clean Ir(111), ordered monolayer of the phosphonic acid C12H11O3P (R-PO(OH)2 → RPO3H* + ½ H2, R = biphenyl-4-yl), coverage 3.93 molecules nm⁻², 2 per surface cell
functional: r2SCAN+rVV10 on rev-vdW-DF2 geometries
remark: not checked against measurements; a thicker slab probably binds a little more strongly
SAM formation energy per molecule vs the unfunctionalized surface and gas-phase precursor (negative if exothermic): -2.35 eV

MIM capacitor of t-phase (P42/nmc) ZrO₂ (100) with its Ta-terminated TaN(111) top and bottom electrodes shorted, 8 cation planes thick, polar-phase lattice imposed, pseudocubic Miller indices, fourfold axis in the interface plane along the polar phase's long axis, rock-salt TaN strained to the film, atomically sharp single-domain model
functional: PBEsol on r2SCAN+rVV10 geometries
remark: not checked against measurements; an electrode reconstructed; an electrode reconstructed in the reference capacitor
energy relative to the same capacitor with the film in the polar phase: 5 meV per formula unit

diamond cubic Si (space group Fd3̄m), complex of Te on a lattice site and Sn on a lattice site (TeSi–SnSi), total magnetic moment 1 μB for q = +1 and 0 μB for q = 0
functional: HISS
remark: depends on the cell's size; such barriers missed their lab check, and real ones can be far lower
classical barrier for electron capture at charge state +1 (configuration-coordinate diagram): 0.31 eV
Marcus activation energy for electron capture by the defect in charge state +1: 0.16 eV

cubic CdS (space group F4̄3m), Pt at an interstitial site (Ptᵢ)
functional: r2SCAN
remark: the spin is unsure; a lower state may be missing
number of unpaired electrons in the +2 charge state: 0.0
number of unpaired electrons in the +1 charge state: 1
number of unpaired electrons in the 0 charge state: 0.0
m_loc(Pt), q = +1, PAW-sphere projection: 0.43 μB

amorphous InGaZnO_x (In/Ga/Zn molar ratio 4/1/1), O atom (bonded to 3 In and 1 Ga; 3.12 Å from the defect) at an O vacancy holding one H (charge +1; as H on metal; the missing O was bonded to 3 In; nearest metals In at 2.1 Å, In at 2.3 Å, In at 2.5 Å, In at 3.1 Å and In at 3.2 Å)
functional: LAK on r2SCAN geometries
remark: such values missed their lab check; a learned potential made the glass; the sign means little, as η is near 1
¹⁷O NMR quadrupolar coupling parameter C_Q: -1.84 MHz

gaseous Al(iPr)2, name: diisopropylaluminium
functional: binary-encounter-Bethe (BEB) theory on Hartree-Fock orbitals with an ωB97M-V threshold
remark: this method missed its lab check
maximum total electron-impact ionization cross section: 20.1 Å²

bare bixbyite In₂O₃(111) surface, ligand transfer O* + POCl3 → O-POCl2* + Cl*, which hands Cl to a top In atom (originally bonded to 5 O), lateral cell area of 1.78 nm²
functional: RPBE//r2SCAN+rVV10
remark: not checked against measurements
adsorption energy before reaction (negative if bound): 0.51 eV

Ta(110)-supported Nb4 cluster, lowest-energy flat-lying configuration
functional: r2SCAN+rVV10
minimum Nb-Nb interatomic distance in the cluster: 2.67 Å
shortest interatomic distance to Ta in the surface: 2.64 Å
Bader charge transfer from the cluster to the support (positive when the cluster loses electrons): -0.24 e
Σm_Hirshfeld over the cluster atoms (spin only): 0.0 μB
binding energy of the cluster to the surface, relative to the free cluster in the same frozen geometry (positive if bound): 16.07 eV

one adsorbed Ti atom on a (111)-oriented Pt substrate compressed by 1.5% along both in-plane directions
functional: r2SCAN+rVV10
remark: this method missed its lab check on metal adatoms; the program warned about an electronic state
adsorption energy referenced to the isolated gas-phase atom (negative if bound): -6.543 eV

rutile TiO₂, substitutional Ni impurity at the Ti site (NiTi), total magnetic moment 1 μB for q = -1 and 2 μB for q = -2
functional: HSE06 + one-dimensional multiphonon theory
remark: depends on the cell's size; the host also self-traps holes; other routes probably dominate; such values missed their lab check badly, and real capture can be far faster
direct multiphonon-emission cross section for valence-band hole capture at room temperature, q = -2: 1.8e-18 cm²
direct multiphonon-emission cross section for valence-band hole capture at 150 K, q = -2: 3.1e-18 cm²
direct multiphonon-emission cross section for valence-band hole capture at 450 K, q = -2: 1.3e-18 cm²
Cp (300 K, direct multiphonon capture, defect charge q = -2 before capture): 1.3e-11 cm³/s
Ea of the hole-capture cross-section σp(T) around 300 K (initial charge state q = -2): -0.02 eV

the gas-phase ligand exchange GaF3 + SiCl(CH3)3 → GaClF2 + SiF(CH3)3
functional: transition-state theory with Eckart tunneling on ωB97M-V//ωB97X-D3(BJ)
remark: not checked against measurements; overstated, as the saddle lies below the reactants
log10 k_HPL at 100 °C (k in cm³/molecule/s): -10.2
log10 k_HPL at 200 °C (k in cm³/molecule/s): -11.1
log10 k_HPL at 300 °C (k in cm³/molecule/s): -11.7
log10 k_HPL at 400 °C (k in cm³/molecule/s): -12.1

diffusion of fluorine along the Σ3 (112)[11̄0] symmetrical tilt grain boundary in body-centered cubic molybdenum
functional: RPBE
remark: the same calculation in r2SCAN missed its lab check
activation energy Q for diffusion parallel to [11̄0], incl. any defect formation: 0.81 eV
activation energy Q for diffusion parallel to [111̄], incl. any defect formation: 0.92 eV
activation energy difference relative to bulk diffusion, along the easiest direction: 0.10 eV
effective boundary activation energy with segregation, Qgb + E_seg, minus the bulk activation energy (lowest-Q direction): -0.62 eV

the aqueous cleavage of the Sn-N bond of Sn(OH)3-NHSn(OH)3 (a cluster model of the oxidised surface of a nitride of Sn) by HF, 3 further explicit waters, etchant at 1 mol/L, a path on which the metal first binds the new group
functional: B3LYP-D4/C-PCM
remark: this method missed its lab check; the metal has fewer neighbors than in many solids, so may react far more easily than its film; the metal may hold too few waters; ωB97M-V's barriers on metals are below measured ones; forms with a further bridge, which can be much lower, were left out
Gibbs free energy at 25 °C of the upper point relative to the lower point (points taken from the ωB97M-V barrier): 69.8 kJ mol⁻¹

monoclinic HfO₂ (space group P2₁/c), complex of a substitutional Ta impurity at the Hf site and a substitutional La impurity at the Hf site (TaHf–LaHf), charge +1, spin 1/2, about C1 symmetry, nucleus: Hf with 7 O at 2.02 to 2.49 Å, 2.04 Å from the atom with the most spin
functional: PBEsol on HSE06 geometries
remark: the isotropic part lacks core polarization
isotropic component of the ¹⁷⁷Hf hyperfine tensor: -14.2 MHz
¹⁷⁷Hf dipolar HFC A_dip (A∥ = A_iso + 2A_dip): -0.67 MHz

3C-GaP, complex of a substitutional Mg impurity at the Ga site and a substitutional Mg impurity at the Ga site (MgGa–MgGa), charge -1, spin 1/2, about C2v symmetry, nucleus: Ga with 4 P at 2.35 to 2.37 Å, 5.97 Å from the atom with the most spin, mean of 2 alike
functional: DD-PBE0 on HSE06 geometries
remark: probably depends on the cell's size; rough, as it's sensitive to the k-mesh; the isotropic part lacks core polarization
A_iso(⁶⁹Ga): -11.3 MHz
axial hyperfine coupling constant b of ⁶⁹Ga (with A∥ = a + 2b): 4.14 MHz

N on Si's site near the interface of SiO2 on the polar faces of 4H-SiC, 0.6 Å into the 4H-SiC from interface 2, the C face, (000-1), of 4H-SiC against SiO2, at a site bonded to 4 C
functional: TASK
remark: one site in one model; one charge is only metastable; includes a wider rearrangement of the stack; its depth differs with its charge; the same calculation in HSE06 missed its lab check
(+3/+2) charge transition level above the VBM of 4H-SiC: -1.71 eV
(+2/+1) charge transition level above the VBM of 4H-SiC: -1.34 eV

NbSi₂ (space group P6₂22), substitutional vanadium impurity at the Si site, chemical potentials bounded by the elemental phases or spontaneous vacancy formation, competing compounds not considered
functional: PBEsol on r2SCAN geometries
remark: not checked against measurements
V impurity formation energy in the Nb-rich limit, referenced to bulk V: 0.78 eV
V impurity formation energy in the Si-rich limit, referenced to bulk V: 1.77 eV

N3≡Ga• dangling bond near the SiO₂/Al₀.₂₅Ga₀.₇₅N polar-face interfaces, 0.6 Å into the Al0.25Ga0.75N from interface 1, the metal face, (0001), of Al0.25Ga0.75N against SiO2, total charge 0, reaction: among the atoms of Ga• + H2O, a step that breaks Ga-O and O-H and forms Al-O, Ga-H, Ga-O and Ga-O
functional: HSE06
remark: one path at one site in one model; an end point may not be fully relaxed; may include a change elsewhere in the stack; the reactants have a lower arrangement; not checked against measurements
ΔEIS vs. DB⁰ + H₂O(g): -1.32 eV

a free-standing (001) film of 6 cation layers cut from θ (C2/m) Al2O3, indexed on a 11.8 × 2.9 × 5.6 Å cell, 2×1 cell, with 1 NH3 taken up on each face per 34 Å² cell
functional: LDA on r2SCAN+rVV10 geometries
remark: not checked against measurements
total-energy change on adsorption per NH₃ added to the pristine slab (negative if stabilizing): -2.451 eV

c-BN, vacant N site (VN), total magnetic moment 0 μB for q = +1 and 1 μB for q = 0
functional: HSE06 + one-dimensional multiphonon theory
remark: the carrier changes its orbital on the way; from an extrapolated curve; other routes probably dominate; such values missed their lab check badly, and real capture can be far faster
direct multiphonon-emission cross section for conduction-band electron capture at room temperature, q = +1: 2.9e-16 cm²
direct multiphonon-emission cross section for conduction-band electron capture at 150 K, q = +1: 5.6e-16 cm²
direct multiphonon-emission cross section for conduction-band electron capture at 450 K, q = +1: 2e-16 cm²
direct multiphonon rate coefficient for electron capture at room temperature into the defect with initial charge q = +1: 5.2e-09 cm³/s
thermal activation energy of σn near 300 K, electron capture at q = +1: -0.02 eV

amorphous InGaZnO_x (In/Ga/Zn molar ratio 2/3/1), O atom (bonded to 1 In, 1 Ga and 1 Zn; 3.07 Å from the defect) at interstitial H (charge -1; as H on metal; nearest metals Zn at 1.6 Å, Zn at 1.8 Å, In at 2.6 Å, Ga at 3.1 Å and Ga at 3.4 Å)
functional: HSE06 on r2SCAN geometries
remark: such values missed their lab check; a learned potential made the glass; usually not the lowest form at this charge; includes a lasting rearrangement of the glass
¹⁷O NMR quadrupolar coupling parameter C_Q: 4.34 MHz

amorphous SiO₂ surface bearing 4.1 OH groups per nm², reaction O-H* + O-GeF3* → (O)2GeF2* + HF (later ligand exchange; following O-H* + GeF4 → O-GeF3* + HF; the grafted Ge is bonded to one O and one OH of the surface), 1.45 nm² slab cell
functional: transition-state theory on ωB97M-V//r2SCAN+rVV10 with a CCSD(T) cluster correction
remark: r2SCAN+rVV10 missed its lab check on barriers; one patch of a glass that a learned potential made
log10(k/s⁻¹) at 100 °C: -0.7
log10(k/s⁻¹) at 200 °C: 2.1
log10(k/s⁻¹) at 300 °C: 3.9
log10(k/s⁻¹) at 400 °C: 5.2

Ta₂O₅ (amorphous, 4.7 surface OH per nm²), C atom (in C12H29N3Ta; bonded to 3 H and C; one of 7 alike) of the adsorbed product of the step O-H* + Ta(NtBu)(NEt2)3 → O-Ta(NtBu)(NEt2)2* + HNEt2, adsorbate coverage of 0.79 per nm²
functional: HSE06 ΔSCF on r2SCAN+rVV10 geometries
remark: its lab check passed, but had no case like this; one small patch, and a learned potential made the glass; the surface is metastable, as it has a lower form; the product may have lower forms
C 1s binding energy (referenced to the vacuum level of the adsorbate-free surface, calibrated to one measured line): 288.80 eV

3C-SiC (space group F4̄3m), substitutional Cu impurity at the C site (CuC), charge q = 0, 2S = 3, n_def = 1×10²⁰ cm⁻³
functional: PBEsol (partly with r2SCAN force constants) + T-matrix and Boltzmann transport
remark: the same calculation in r2SCAN missed its lab check; leaves out scattering by the defect's spin or reorientation; from a small supercell, whose images affect the defect strongly
average phonon-defect scattering rate at 2 THz due to the mass difference only: 0.29 ns⁻¹
average phonon-defect scattering rate at 3 THz due to the mass difference only: 1.9 ns⁻¹
average phonon-defect scattering rate at 4 THz due to the mass difference only: 9.0 ns⁻¹
average phonon-defect scattering rate at 6 THz due to the mass difference only: 140 ns⁻¹
average phonon-defect scattering rate at 8 THz due to the mass difference only: 95 ns⁻¹
average phonon-defect scattering rate at 12 THz due to the mass difference only: 57 ns⁻¹

In-Zn-O in the amorphous phase (In:Zn at. ratio 1:5), O atom (neighbours Zn at 1.89 Å (which has 3 O), Zn at 1.98 Å (4 O), Zn at 2.13 Å (4 O), Zn at 2.15 Å (4 O); 1.61 Å from the defect) at an O vacancy (charge +2; the missing O was bonded to 4 Zn; nearest metals Zn at 1.9 Å, Zn at 1.9 Å, Zn at 2.1 Å, Zn at 2.3 Å and Zn at 3.4 Å), spectrum broadened by 1 eV, photon energies calibrated using the experimental ZnO peak
functional: LAK with a full core hole on r2SCAN geometries
remark: not checked against measurements; a learned potential made the glass; includes a lasting rearrangement of the glass
maximum cross-section σ_max of the 1st of 2 O K-edge absorption peaks: 1.09 Mb
O K-edge XAS peak cross-section (peak 2 of 2): 0.46 Mb

a Si dangling bond (backed by three Si) near the interface of HfO2 on Si(001), 0.7 Å into the Si from interface 2, the lower (001) face of Si against HfO2, total charge 0, reaction: among the atoms of Si-H + HCl, a step that breaks Si-H, O-H and Hf-Cl and forms Si-Cl, Hf-Cl, Hf-H and H-H
functional: HSE06
remark: one path at one site in one model; a more direct path may be much lower; not checked against measurements
energy barrier from the initial state to the transition state: 1.60 eV
reverse activation energy: 1.73 eV

dissociative (e,2e) reaction of gas-phase CrOF₄ leading to neutral CrOF₃ and the F⁺ ion
functional: CCSD(T)//ωB97X-D3(BJ)
remark: not checked against measurements; some of this molecule's thresholds have a large triples correction
thermodynamic energy threshold E_thr at 0 K: 19.18 eV

initially clean Ru(101̄0) after adsorption of 4.4 N atoms per nm², lateral cell area of 0.92 nm²
functional: rev-vdW-DF2//r2SCAN+rVV10
remark: r2SCAN+rVV10 missed its lab check on level shifts; r2SCAN+rVV10's magnetism here may be an artefact
WF: 5.60 eV
change in surface work function compared with the surface before modification: 0.59 eV

the reaction SiH4* → SiH3* + H* on Si-terminated tetragonal MoSi2(112) precovered with 16.9 F per nm², 1.24 nm² cell
functional: harmonic transition-state theory on optB88-vdW//rev-vdW-DF2
remark: the same calculation in rev-vdW-DF2 missed its lab check on clean surfaces' barriers; the surface itself rearranges; the layer rearranges into a higher form than its reference, and a lower one may exist; the layer has a lower arrangement that the search missed; may include a further rebuilding of the surface
base-10 logarithm of the per-site reverse rate constant in s⁻¹ at 300 °C and unit coverages: 3.5

β-Ga₂O₃, substitutional Pb impurity at the Ga site (PbGa), charge 0, spin 1/2, on the Ga site with 6 O at a mean 2.00 Å, about Cs symmetry, nucleus: O with 3 Ga at 1.86 to 2.07 Å and 1 Pb at 2.34 Å, 2.34 Å from the atom with the most spin, mean of 2 alike
functional: HSE06
remark: this charge is never the stable one
isotropic ¹⁷O HFCC: -52.7 MHz
axial component of the ¹⁷O hyperfine tensor, (A∥ − A_iso)/2: -11.4 MHz
¹⁷O quadrupolar coupling constant CQ: -2.65 MHz
EFG asymmetry (Vxx − Vyy)/Vzz: 0.70
Voronoi spin population of the atom: 0.070 electrons
spin-up minus spin-down s occupation in the atom's PAW sphere: 0.006 electrons

β-Si₃N₄ (space group P6₃/m), complex of a vacant N site and a substitutional Hf impurity at the Si site (VN–HfSi), ground-state structure at each charge state q
functional: HSE06
remark: not checked against measurements
relaxation volume ΔV_rel of the +1 charge state, Fermi energy at the valence band edge: 5.1 Å3
relaxation volume (charge state +1, electron reservoir at the CBM): 7.3 Å3
sensitivity of the defect formation energy to biaxial tensile strain in the (001) plane, charge state +1, electron chemical potential at the VBM: -115 meV/%
strain derivative of the defect formation energy for uniaxial stress along [100] (tensile strain positive), charge state +1, EF at the VBM, minimum over defect orientations: -110 meV/%
formation energy change per unit tensile strain under [100] uniaxial stress, highest value over orientations, q = +1, EF at the valence band maximum: 39 meV/%

GaN (space group P6₃mc), periodically ordered alloy containing 1 Sc_Ga per 4 Ga lattice sites, wurtzite, charge-neutral Ga₃ScN₄ supercell, space group P3m1, Sc occupying entire (0001) planes
functional: r2SCAN
remark: a metastable form, as the cell has a lower one with no load
average cell edge a reduced to the host unit cell: 3.261 Å
average lattice parameter c referred to the host unit cell: 5.282 Å